- clean Ru(0001) surface, reaction AlMe3 → C3H8Al* + H* (by C-H scission; AlMe3 = trimethylaluminium) at a full inhibitor layer of aniline (bound by aniline → C6H6N* + ½ H2; 1.9 per nm²), 1.57 nm² cell, gas at 10 Pa: transition-state theory on r2SCAN+rVV10 (remark: not checked against measurements; an unconfirmed saddle; other bonds change too; with estimated vibrations) Arrhenius activation energy of the reaction from the adsorbed state (250 °C) 0.28 eV, log10 of the prefactor of the reaction from the adsorbed state in s⁻¹ (250 °C) 13.1, log10 of the rate constant of the reaction from the adsorbed state in s⁻¹ (250 °C) 10.4, log10 of the reverse rate constant in s⁻¹ (250 °C) 6.4, log10 of the reaction probability per collision (250 °C) 0.0
- β-Si3N4(0001) slab carrying 6.0 OH and 6.0 NH surface groups per nm², reaction C4H12NSi* + H2 → C4H13NSi + H* at a full inhibitor layer of bis(dimethylamino)dimethylsilane (bound by SiMe2(NMe2)2 + H* → SiC4H12N* + C2H7N; 2.0 per nm²), 1.50 nm² cell, gas at 10 Pa: transition-state theory on r2SCAN+rVV10 (remark: this method missed its lab check on layers' densities and losses; the slab has a lower form) Arrhenius activation energy of the reaction from the adsorbed state (250 °C) 2.55 eV, log10 of the prefactor of the reaction from the adsorbed state in s⁻¹ (250 °C) 8.8, log10 of the rate constant of the reaction from the adsorbed state in s⁻¹ (250 °C) -15.7, log10 of the reverse rate constant in s⁻¹ (250 °C) -1.3, Arrhenius activation energy of desorption of the gaseous product (250 °C) 0.43 eV, log10 of the prefactor of desorption of the gaseous product in s⁻¹ (250 °C) 16.7
- amorphous HfO2 with 6.7 OH per 100 Å² of surface, reaction O-H* + BuCHCH2 → O-(BuCHCH2·H)* (BuCHCH2 = 1-hexene), 1.19 nm² cell, gas at 10 Pa: transition-state theory on r2SCAN+rVV10 (remark: this method missed its lab check on sticking probabilities; one patch of a glass that a learned potential made) Arrhenius activation energy of the reaction from the adsorbed state (250 °C) 1.56 eV, log10 of the prefactor of the reaction from the adsorbed state in s⁻¹ (250 °C) 10.2, log10 of the rate constant of the reaction from the adsorbed state in s⁻¹ (250 °C) -4.9, log10 of the forward rate per site in s⁻¹, ignoring the reverse reaction (250 °C) -10.0
- amorphous Al2O3 with no terminating surface groups, reaction HfCl4 → HfCl3* + Cl*, 1.11 nm² cell, gas at 10 Pa: transition-state theory on r2SCAN+rVV10 (remark: this method missed its lab check on sticking probabilities; one patch of a glass that a learned potential made) Arrhenius activation energy of the reaction from the adsorbed state (250 °C) 0.47 eV, log10 of the prefactor of the reaction from the adsorbed state in s⁻¹ (250 °C) 12.2, log10 of the rate constant of the reaction from the adsorbed state in s⁻¹ (250 °C) 7.7, log10 of the reverse rate constant in s⁻¹ (250 °C) 5.9, log10 of the forward rate per site in s⁻¹, ignoring the reverse reaction (250 °C) 4.1
- hydroxylated monoclinic ZrO2 (-111) surface with a bridging OH density of 4.5 nm⁻², reaction HfCp2Cl2 → Hf(C5H5)2Cl* + Cl* (HfCp2Cl2 = dichlorobis(cyclopentadienyl)hafnium), 1.33 nm² cell, gas at 10 Pa: transition-state theory on ωB97M-V//r2SCAN+rVV10 (remark: r2SCAN+rVV10 missed its lab check on sticking probabilities; includes a rearrangement of the surface) Arrhenius activation energy of the reaction from the adsorbed state (250 °C) 0.06 eV, log10 of the rate constant of the reaction from the adsorbed state in s⁻¹ (250 °C) 11.8, log10 of the forward rate per site in s⁻¹, ignoring the reverse reaction (250 °C) 4.1
- Si0.5Ge0.5(100), with OH on each dimer's Si and H on its Ge, on alternate sides of the row, reaction OH* + BuSH → SBu* + H2O (BuSH = butanethiol), 1.22 nm² cell, gas at 10 Pa: transition-state theory on r2SCAN+rVV10 (remark: this method missed its lab check on sticking probabilities; one random arrangement of the alloy; with estimated vibrations) Arrhenius activation energy of the reaction from the adsorbed state (250 °C) 1.34 eV, log10 of the prefactor of the reaction from the adsorbed state in s⁻¹ (250 °C) 11.6, log10 of the rate constant of the reaction from the adsorbed state in s⁻¹ (250 °C) -1.4, log10 of the reverse rate constant in s⁻¹ (250 °C) 1.2, log10 of the reaction probability per collision (250 °C) -13.1
- clean Mo(110) surface, reaction [C4H9O3P]H* + Hf(NMe2)4 → [C4H9O3P]Hf(NMe2)3* + HNMe2 (Hf(NMe2)4 = tetrakis(dimethylamido)hafnium) at a full inhibitor layer of butylphosphonic acid (bound by BuPO3H2 → PC4H10O3* + ½ H2; 5.9 per nm²), less one molecule per cell,, 1.54 nm² cell, gas at 10 Pa: transition-state theory on optB88-vdW//r2SCAN+rVV10 (remark: not checked against measurements; a structure isn't fully relaxed; from a constrained structure, not a true saddle; the reference layer relaxed to a lower form; with estimated vibrations) Arrhenius activation energy of the reaction from the adsorbed state (250 °C) 3.74 eV, log10 of the rate constant of the reaction from the adsorbed state in s⁻¹ (250 °C) -26.9, log10 of the reaction probability per collision (250 °C) -39.2
- amorphous SiO2 with 4.1 OH per 100 Å² of surface, reaction O-H* + Ru(EtCp)2 → O-Ru(EtCp)* + EtCpH (Ru(EtCp)2 = bis(ethylcyclopentadienyl)ruthenium) at a full inhibitor layer of acetic acid (bound by AcOH + OH* → C2H3O2* + H2O; 3.4 per nm²), 1.45 nm² cell, gas at 10 Pa: transition-state theory on optB88-vdW//r2SCAN+rVV10 (remark: not checked against measurements; one patch of a glass that a learned potential made; the slab has a lower form; with estimated vibrations) Arrhenius activation energy of the reaction from the adsorbed state (250 °C) 2.81 eV, log10 of the rate constant of the reaction from the adsorbed state in s⁻¹ (250 °C) -16.0, log10 of the reverse rate constant in s⁻¹ (250 °C) 7.1, log10 of the rate constant of desorption of the gaseous product in s⁻¹ (250 °C) 13.0, log10 of the reaction probability per collision (250 °C) -24.4
- amorphous MoO3, OH coverage 4.1 nm⁻² (native MoOx model), reaction O-H* + MoO2Cl2 → O-MoO2Cl* + HCl at a full inhibitor layer of aniline (bound by aniline + OH* → C6H6N* + H2O; 2.7 per nm²), 1.46 nm² cell, gas at 10 Pa: transition-state theory on optB88-vdW//r2SCAN+rVV10 (remark: not checked against measurements; from a constrained structure, not a true saddle; one patch of a glass that a learned potential made; with estimated vibrations) Arrhenius activation energy of the reaction from the adsorbed state (400 °C) 0.94 eV, log10 of the rate constant of the reaction from the adsorbed state in s⁻¹ (400 °C) 6.2, log10 of the reverse rate constant in s⁻¹ (400 °C) 8.0, log10 of the reaction probability per collision (400 °C) -5.3
- bare W(110), reaction APTES → C9H22NO3Si* + H* (by C-H scission; APTES = (3-aminopropyl)triethoxysilane), 1.13 nm² cell, gas at 10 Pa: transition-state theory on rev-vdW-DF2//r2SCAN+rVV10 (remark: this method missed its lab check on sticking probabilities; with estimated vibrations) Arrhenius activation energy of the reaction from the adsorbed state (250 °C) 0.27 eV, log10 of the rate constant of the reaction from the adsorbed state in s⁻¹ (250 °C) 10.2, log10 of the reverse rate constant in s⁻¹ (250 °C) 4.0, log10 of the reaction probability per collision (250 °C) 0.0
- amorphous Ta2O5 with 4.7 OH per nm², reaction O-H* + MoO2Br2 → O-MoO2Br* + HBr, 1.27 nm² cell, gas at 10 Pa: transition-state theory on rev-vdW-DF2//r2SCAN+rVV10 (remark: this method missed its lab check on sticking probabilities; a lower path may exist; includes a surface proton's move; one patch of a glass that a learned potential made; the slab has a lower form; with estimated vibrations) Arrhenius activation energy of the reaction from the adsorbed state (250 °C) 0.61 eV, log10 of the rate constant of the reaction from the adsorbed state in s⁻¹ (250 °C) 7.7
- Cu2O(100) with a bridging OH density of 5.6 nm⁻², as a model of the native oxide on Cu, reaction O-H* + Ru(cymene)(chd) → O-Ru(cymene)(chd·H)* (Ru(cymene)(chd) = (1,3-cyclohexadiene)(p-cymene)ruthenium), 1.43 nm² cell, gas at 10 Pa: transition-state theory on optB88-vdW//r2SCAN+rVV10 (remark: r2SCAN+rVV10 missed its lab check on sticking probabilities; a lower path may exist; crowded by its periodic images) Arrhenius activation energy of the reaction from the adsorbed state (250 °C) 1.28 eV, log10 of the rate constant of the reaction from the adsorbed state in s⁻¹ (250 °C) -1.0, log10 of the forward rate per site in s⁻¹, ignoring the reverse reaction (250 °C) -3.2
- clean Pt(111) surface, reaction Hf(NEtMe)4 → C12H31HfN4* + H* (by C-H scission; Hf(NEtMe)4 = tetrakis(ethylmethylamido)hafnium), 1.07 nm² cell, gas at 10 Pa: transition-state theory on optB88-vdW//r2SCAN+rVV10 (remark: r2SCAN+rVV10 missed its lab check on sticking probabilities; crowded by its periodic images; its electronic state is in doubt; with estimated vibrations) Arrhenius activation energy of the reaction from the adsorbed state (250 °C) 0.68 eV, log10 of the rate constant of the reaction from the adsorbed state in s⁻¹ (250 °C) 6.5, log10 of the reverse rate constant in s⁻¹ (250 °C) 7.2, log10 of the reaction probability per collision (250 °C) 0.0
- clean Cu(111) surface, reaction C4H10O3P* + H2O → BuPO3H2 + OH* at a full inhibitor layer of butylphosphonic acid (bound by BuPO3H2 → PC4H10O3* + ½ H2; 5.4 per nm²), 1.48 nm² cell, gas at 10 Pa: transition-state theory on optB88-vdW//r2SCAN+rVV10 (remark: r2SCAN+rVV10 missed its lab check on layers' densities and losses; includes a rearrangement of the surface; other bonds change too) Arrhenius activation energy of the reaction from the adsorbed state (250 °C) 0.60 eV, log10 of the rate constant of the reaction from the adsorbed state in s⁻¹ (250 °C) 7.7
- AlN(0001) with θ(NH2) = 0.75 and θ(NH3) = 0.25 per top-layer Al atom, reaction Mo(CO)6 → Mo(CO)5* + CO, 1.00 nm² cell, gas at 10 Pa: transition-state theory on optB88-vdW//r2SCAN+rVV10 (remark: r2SCAN+rVV10 missed its lab check on sticking probabilities; the polar slab has an unscreened field) Arrhenius activation energy of the reaction from the adsorbed state (250 °C) 1.33 eV, log10 of the rate constant of the reaction from the adsorbed state in s⁻¹ (250 °C) 0.3, log10 of the reverse rate constant in s⁻¹ (250 °C) 4.2, log10 of the reaction probability per collision (250 °C) -12.2
- amorphous TiO2 with 4.1 OH per nm², reaction O-H* + Hf(NMe2)4 → O-Hf(NMe2)3* + HNMe2 (Hf(NMe2)4 = tetrakis(dimethylamido)hafnium) at a full inhibitor layer of bis(dimethylamino)dimethylsilane (bound by SiMe2(NMe2)2 + H* → SiC4H12N* + C2H7N; 2.0 per nm²), 1.46 nm² cell, gas at 10 Pa: transition-state theory on rev-vdW-DF2//r2SCAN+rVV10 (remark: not checked against measurements; from a constrained structure, not a true saddle; one patch of a glass that a learned potential made; the true top may be higher; with estimated vibrations) Arrhenius activation energy of the reaction from the adsorbed state (250 °C) 0.72 eV, log10 of the rate constant of the reaction from the adsorbed state in s⁻¹ (250 °C) 2.3, log10 of the reverse rate constant in s⁻¹ (250 °C) 1.5, log10 of the reaction probability per collision (250 °C) -10.7
- clean TiN(100), reaction [C5H4N]* + Hf(NMe2)4 → NMe2* + [C5H4N]Hf(NMe2)3* (Hf(NMe2)4 = tetrakis(dimethylamido)hafnium) at a full inhibitor layer of pyridine (bound by pyridine → C5H4N* + ½ H2; 4.5 per nm²), 1.78 nm² cell, gas at 10 Pa: transition-state theory on r2SCAN+rVV10 (remark: not checked against measurements; from a constrained structure, not a true saddle; with estimated vibrations) Arrhenius activation energy of the reaction from the adsorbed state (250 °C) 5.57 eV, log10 of the prefactor of the reaction from the adsorbed state in s⁻¹ (250 °C) 7.8, log10 of the rate constant of the reaction from the adsorbed state in s⁻¹ (250 °C) -45.9, log10 of the reaction probability per collision (250 °C) -59.5